Computed values

| compound | symmetry | case | expt. | method | remark | result |
|---|---|---|---|---|---|---|
| Cu2CdGeS4 | I-42m | electrons | - | HSE06 + SOC | - | highest power factor over relaxation time (300 K) 1.7 ×10¹⁰ W/(m K² s); highest power factor over relaxation time (600 K) 6.2 ×10¹⁰ W/(m K² s); highest power factor over relaxation time (900 K) 14 ×10¹⁰ W/(m K² s) |
| SrCa(O2)2 | No. 5 | holes | - | r2SCAN + SOC | - | Seebeck coefficient at 600 K (doping 1e+18 per cm³) 743 μV/K; Seebeck coefficient at 600 K (doping 1e+19 per cm³) 546 μV/K; Seebeck coefficient at 600 K (doping 1e+20 per cm³) 352 μV/K; Seebeck coefficient at 600 K (doping 1e+21 per cm³) 188 μV/K |
| hexagonal close-packed osmium | - | - | electron–phonon coupling constant 0.39 (empirical, from tunnelling, Tc and specific heat) | PBEsol + SOC | - | plasma energy 8.1 eV; root mean square Fermi speed 0.76 ×10⁶ m/s; states of both spins at Fermi level 0.60 per eV per atom; electron phonon coupling lambda 0.40; transport electron phonon coupling 0.45; phonon energy below which half of the transport coupling lies 20 meV |
| α-quartz-type boron arsenate | - | - | - | r2SCAN | - | static dielectric constant 6.6 |
| Ca2Ir2Si | No. 15 | - | - | r2SCAN + SOC | The undoped crystal's own electrons and holes change the coefficient by 10 μV/K or more up to 10²¹ per cm³ at 300 K, up to 10²¹ at 600 K and up to 10²¹ at 900 K, and the second set's often at heavier doping and lower temperature too. Those values, of which some even have their sign reversed, hang on the overlap, and on giving electrons and holes the same relaxation time. HSE06 gives these bands no gap | undoped Seebeck coefficient (third, 300 K) -6 μV/K; undoped Seebeck coefficient (third, 600 K) -8 μV/K; undoped Seebeck coefficient (third, 900 K) -4 μV/K |
| ZnNiGaO4 | No. 15 | - | - | r2SCAN+U | - | mean phonon frequency (Zn) 191 cm-1; mean phonon frequency (Ni) 310 cm-1; mean phonon frequency (Ga) 237 cm-1; mean phonon frequency (O) 477 cm-1 |
| BeSnSb2 | I-42d | at 600 K | - | r2SCAN+rVV10 | - | lattice thermal conductivity within one 100 nm grain (a) 3.8 W/(m K); lattice thermal conductivity within one 100 nm grain (b) 3.8 W/(m K); lattice thermal conductivity within one 100 nm grain (c) 3.1 W/(m K) |
| Ge3AsP2 | No. 12 | electrons | - | r2SCAN + SOC | The undoped crystal's own electrons and holes change the coefficient by 10 μV/K or more up to 10¹⁹ per cm³ at 900 K, and the second set's often at heavier doping and lower temperature too. Those values hang on the gap, and on giving electrons and holes the same relaxation time. r2SCAN usually makes a gap too narrow. HSE06 gives these bands a gap of 1.07 eV | highest power factor over relaxation time (300 K) 25 ×10¹⁰ W/(m K² s); highest power factor over relaxation time (600 K) 68 ×10¹⁰ W/(m K² s); highest power factor over relaxation time (900 K) 110 ×10¹⁰ W/(m K² s) |
| KMgH9C2O10 | P-1 | - | - | r2SCAN | - | formation energy -1.45 eV per atom |
| HfCuGe2 | P4/nmm | - | - | r2SCAN | - | highest mode slope 3.3 cm-1/GPa; highest mode Gruneisen parameter 1.79; least Gruneisen parameter of modes from 50 cm-1 1.24; bulk modulus 131 GPa |
| YInTe3 | Ama2 | - | - | r2SCAN | signs depend on the cell's orientation | second-harmonic coefficient (d33) -61.4 pm/V; second-harmonic coefficient (d31) 42.9 pm/V; second-harmonic coefficient (d32) 15.3 pm/V |
| MnSbSe4 | No. 12 | - | - | r2SCAN+rVV10 | without LO-TO splitting | highest zone-center phonon frequency 279 cm⁻¹ |